{"formula": "Cs2NaAu3C6N6", "sg": "P63/mmc", "xc": "r2SCAN shifted to the HSE06 gap", "RI at 589 nm (polarization ⊥ c)": 1.87, "refractive index nc at 589 nm": 2.04}
{"formula": "HfGeO4", "sg": "I41/a", "xc": "GW (G₀W₀@r2SCAN)", "theoretical direct band gap [eV]": 6.97, "VBM quasiparticle weight Z": 0.79, "CBM quasiparticle weight Z": 0.83, "theoretical SOC-corrected band gap [eV]": 6.84, "theoretical min. direct gap (incl. SOC) [eV]": 6.96}
{"formula": "Pt2SrBa2", "sg": "C2/m", "xc": "r2SCAN meta-GGA", "dNN(Pt–Pt) [angstrom]": 2.92, "nearest-neighbour bond length d(Ba–Pt) [angstrom]": 3.11, "nearest-neighbour bond length d(Sr–Pt) [angstrom]": 3.18}
{"formula": "K2Mn3Br8", "sg": "C2/m", "xc": "r2SCAN+U+rVV10 shifted to the HSE06 gap", "zero-frequency electronic refractive index": 1.79, "ε∞": 3.20, "refractive index at 589 nm": 1.83, "zero-frequency electronic birefringence Δn(0)": 0.016, "birefringence value (Δn) at λ = 589 nm": 0.019, "Abbe number (νd)": 31}
{"formula": "Pd3YAs2", "sg": "P-3m1", "xc": "r2SCAN meta-GGA", "cell volume per atom [Å^3/atom]": 17.5}
{"formula": "Ce2SrS4", "sg": "I-42d", "xc": "r2SCAN meta-GGA", "theoretical band-gap energy [eV]": 0.95}
{"formula": "C5H9NO2", "sg": "P212121", "xc": "r2SCAN+rVV10", "electron occupation of the 2p subshell per carbon atom": 2.7, "barycentre of the filled part of the C 2p band referenced to the valence band edge Ev [eV]": -4.80, "electron occupation of the 1s subshell per hydrogen atom": 0.7, "barycentre of the filled part of the H 1s band referenced to the valence band edge Ev [eV]": -5.42, "electron occupation of the 2p subshell per oxygen atom": 4.7, "barycentre of the filled part of the O 2p band referenced to the valence band edge Ev [eV]": -2.39}
{"formula": "K3CeBi2Se6", "sg": "C2/m", "xc": "HSE06 hybrid DFT", "theoretical direct band gap [eV]": 2.73}
{"formula": "SnCuPdY", "sg": "F-43m", "xc": "r2SCAN meta-GGA", "electron occupation of the 4d subshell per yttrium atom": 2.3, "occupied Y 4d band centre relative to EF [eV]": -2.65, "electron occupation of the 4d subshell per palladium atom": 9.3, "occupied Pd 4d band centre relative to EF [eV]": -3.24, "electron occupation of the 3d subshell per copper atom": 9.8, "occupied Cu 3d band centre relative to EF [eV]": -3.11}
{"formula": "Sc3SeBr4Cl3", "sg": "P3m1", "xc": "r2SCAN+rVV10 shifted to the HSE06 gap", "RI at 589 nm (polarization ⊥ c)": 2.17, "refractive index nc at 589 nm": 2.05}
{"formula": "CaBiO(CO3)F", "sg": "Pcca", "xc": "r2SCAN meta-GGA", "density of states effective mass for electrons [m0]": 0.92, "300 K effective density of conduction-band states NC [cm^-3]": 2.2e+19, "energy distance from the lowest conduction band to the next [eV]": 0.38, "hole eff. mass [m0]": 9.8, "hole DOS effective mass [m0]": 8.1, "Nv at 300 K [cm^-3]": 5.8e+20}
{"formula": "Rb2TiMoN4", "sg": "I-4", "xc": "r2SCAN meta-GGA", "electron band mass [m0]": 0.62}